Calculated properties

| Crystal | Symmetry | Theory | Modulus of rigidity [GPa] | Young's modulus of elasticity [GPa] |
|---|---|---|---|---|
| La2Ir3Al9 | Cmcm | r2SCAN | 82 | 203 |
| Zr2Fe3Ni | Pmma | r2SCAN | 75 | 191 |
| Ni7Cu6AlGe2 | Pmmm | r2SCAN | 80 | 209 |
| InIrO4 | Cmmm | r2SCAN | 80 | 214 |
| SrCaU2O8 | R-3m | r2SCAN | 61 | 160 |
| tantalum ditelluride | I4/mmm | r2SCAN | 21 | 54 |
| Ga2Ge2O7 | Fd-3m | PBEsol | 63 | 174 |
| RbHf8Nb3N12 | P-6m2 | r2SCAN | 131 | 332 |